Calculations on the Al-Zr pair (Al_{Hf}–Zr_{Hf}) in monoclinic hafnium dioxide (charge 0, spin 1/2, about C1 symmetry, nucleus: Hf with 7 O at 2.04 to 2.29 Å, 2.29 Å from the atom with the most spin) with PBEsol on HSE06 geometries (remark: a lower, rearranged state exists; the isotropic part lacks core polarization) yield a ¹⁷⁷Hf isotropic hyperfine parameter a_iso of -12.3 MHz and a ¹⁷⁷Hf dipolar HFC A_dip (A∥ = A_iso + 2A_dip) of -0.48 MHz.
Calculations on an O atom (bonded to 1 In, 1 Ga and 2 Zn; 2.44 Å from the defect) at interstitial H (charge -1; as H on metal; nearest metals Ga at 1.7 Å, Zn at 2.2 Å, In at 2.2 Å, Zn at 2.8 Å and In at 3.1 Å) in a-InGaZnO (In:Ga:Zn = 1:1:2) with r²SCAN (remark: not checked against measurements; a learned potential made the glass; usually not the lowest form at this charge; without the cell's charged background, about 0.2 eV higher per unit of positive charge; with the core hole its sign may differ) yield an initial-state chemical shift of the O 1s binding energy from its mean in the defect-free film of 0.27 eV and a defect-induced initial-state shift in the O 1s binding energy of the same atom of -0.46 eV.
Calculations on a C atom (bonded to H, 2 C and Ru, and to Co of the surface) of intact adsorbed RuCp2 on clean Co(0001) surface (at a coverage of 1.19/nm²) with PBEsol ΔSCF on r2SCAN+rVV10 geometries (remark: its lab check passed, but had no case like this; partly dissociated, with a bond stretched by over 18%; at best metastable, as a reacted form is lower) yield an EB(C 1s) (EF = 0, calibrated to one experimental line) of 284.33 eV.
With DD-r2SCAN + one-dimensional multiphonon theory with HSE06 coupling, we obtain for Tc at the Zr position (Tc_{Zr}) in monoclinic zirconium oxide in P2₁/c, no. 14 (spin magnetic moments of 2 and 1 μB in charge states -1 and -2, respectively) (remark: the spin is unsure; such values missed their lab check badly, and real capture can be far faster) a σn(T = 300 K) for direct multiphonon capture of an electron at a defect of charge -1 of 5.6e-17 cm².
Calculations on the reaction MoO2(acac)2* → MoO2(CH3C(O)CC(CH3)O)(acac)* + H* on Mo(110) precovered with 9.1 CO per nm² (1.75 nm² cell, acac: acetylacetonate) with RPBE//rev-vdW-DF2 yield a transition-state energy relative to the gas-phase reactant of 1.94 eV and a transition-state destabilization relative to the clean surface, both energies referenced to the gas (positive = less stable) of 3.98 eV.
With rev-vdW-DF2, we obtain for the band of the antisymmetric stretch of H bonded to B and Ge (one mode per cell) at the reacting site after the step B2H6(g) → BH3* + BH3(g) (at two bonded surface atoms (bare Ge and bare Ge)) on Ge(110) slab with H atoms on the remaining surface sites (computational cell 1.4 nm² in area) (remark: the product may have lower forms) a harmonic wavenumber of 1188 1/cm.
Calculations on the step AlI* → Al* + I* on the Al/Rh-terminated RhAl(110) surface with an O precoverage of 8.9 nm⁻² (slab area 1.01 × 10⁻¹⁴ cm² per cell) with rev-vdW-DF2 (remark: the surface itself rearranges; may include a further rebuilding of the surface) yield a length of the breaking Al-I bond in the transition state of 2.97 Å, an abs(ν_imag) at the TS, rigid slab of 6 1/cm, a Bader charge on the adsorbate in the transition state (net) of 1.99 e and a ZPVE correction to the forward barrier height of 0.00 eV.
With HSE06 on r2SCAN geometries, we obtain for an O atom (bonded to 1 In and 2 Ga; 3.68 Å from the defect) at an O vacancy (charge 0; the missing O was bonded to 3 Ga; nearest metals Ga at 1.9 Å, Ga at 2.2 Å, Ga at 2.4 Å, Ga at 2.6 Å and Ga at 3.9 Å) in amorphous In-Ga oxide (In:Ga = 1:5) (remark: such values missed their lab check; a learned potential made the glass) a ¹⁷O quadrupolar coupling constant C_Q of -4.21 MHz.
With ωB97X-D3(BJ), we obtain for gaseous Zr(OMe)4(NHMe2) (name: (dimethylamine)tetramethoxozirconium) a Hirshfeld charge q(Zr) of 0.76 e, a minimum Hirshfeld charge of any OMe ligand of -0.26 e, a maximum Hirshfeld group charge q(OMe) of an individual methoxo ligand of -0.22 e and a summed Hirshfeld atomic charges of the HNMe₂ ligand of 0.23 e.
Calculations on Pd at the Ge position (Pd_{Ge}) in rutile germanium oxide in P4₂/mnm, no. 136 (spin-1/2 defect with charge -1, near-C_2h configuration) with r2SCAN on HSE06 geometries yield a sum of Ge atomic spin populations of 0.03 electrons, a sum of O atomic spin populations of 0.32 electrons and a sum of Pd atomic spin populations of 0.66 electrons.
With r²SCAN, we obtain for Os at the Ti position (Os_{Ti}) in titanium disilicide in Cmcm, no. 63 a q_Bader(Os) of -1.30 e, a local magnetic moment on Os of 0 Bohr magnetons, a trace of the relaxation volume tensor of 0.3 Å3 and a d_min(Os-Si) of 2.46 Å.
Calculations on the band of the symmetric C-H stretch of CH3 bonded to Pt (2 modes per cell) at the reacting site after the step Pt(MeCp)Me3 → Pt(MeCp)Me2* + Me* on clean Ir(111) surface (computational cell 1.0 nm² in area) with rev-vdW-DF2 (remark: such values missed their lab check in r2SCAN+rVV10; other bonds also changed, which the equation doesn't show; the product may have lower forms) yield an intensity-weighted average harmonic wavenumber of 2920 1/cm.